* ordered LaAg3Al0.5Ga1.5 (space group P-6m2): PET-OMat-S (machine-learned potential) compression modulus 71 GPa
* Cd4Se5Sn (space group I4/mmm), under uniaxial strain of -1% in the [110] direction: DFT (r2SCAN) frequency of the lowest Γ-point optical mode (negative values denote imaginary frequencies) 33.23 cm⁻¹
* CoAgSn2 (space group P-3m1): r²SCAN+rVV10 formation energy per atom 0.09 eV/atom
* ordered Sc0.4In0.2Al0.4N (space group R3m): r²SCAN0 computed Eg^dir 3.898 eV
* Ge4HfMo (space group C2/m): PET-OMat-S (machine-learned potential) volume 16.7 Å³/atom
* Mg2P2Sr (space group I4/mmm): SOGGA11 (remark: without LO-TO splitting) highest-frequency Γ mode without LO–TO splitting 345 cm⁻¹
* MoAs2 (molybdenum diarsenide) (space group C2/m), under an applied pressure of 5 GPa: DFT (r2SCAN) (remark: without LO-TO splitting) highest-frequency Γ mode without LO–TO splitting 322 cm⁻¹
* Fe6Ni3SiGe2 (space group Imm2): PET-OMat-S (machine-learned potential) formation energy per atom -0.19 eV/atom